Calculated properties

Formula  Symmetry  System  Theory  Remark  Energy relative to the unstrained cell [meV/atom]
PtNi$_{3}$Ge$_{4}$  Pm  +1.5% biaxial strain in the (100) plane  GGA-PBEsol  doubtful  3.618
GaAl  R$\bar{3}$m  +3% biaxial strain in the (10-10) plane, other dimensions held  LDA  doubtful  12.87